DFT results

Q: What does GW (G₀W₀@PBE) give for the silver platinum fluoride Ag₂PtF₆ (P-3m1)?
A: The calculated VBM–CBM gap is 3.9 eV.

Q: What does DD-RSH-CAM+SOC give for C₈H₇BrO₂Ru (P-1)?
A: The calculated VBM–CBM gap is 5.7 eV.

Q: What does LDA give for BaLuTe₂F (P4/mmm)?
A: The calculated VBM–CBM gap is 0.6 eV.

Q: What does rev-vdW-DF2 give for the mercury oxide HgO (P6₃mc)?
A: The calculated VBM–CBM gap is 0.0 eV.
As measured, HgO (montroydite, Pnma) has a band gap of 1.9 eV.

Q: What does SCAN give for cubic perovskite BaNbO₃ (Pm-3m) (at 6 GPa)?
A: The calculated VBM–CBM gap is 0.0 eV.

Q: What does PBEsol+DMFT give for the Mg-Fe-Pd compound MgFePd₆ (I4mm)?
A: The calculated VBM–CBM gap is 0.0 eV.

Q: What does HSE06 give for the Mg-Rh-Al compound Mg₂RhAl₃ (R-3m) (at 15 GPa)?
A: The calculated VBM–CBM gap is 0.0 eV.

Task: estimate the HSE06 result for the Ta-Rh-Al compound TaRh₄Al₅ (P4/mmm).
Answer: calculated VBM–CBM gap 0.0 eV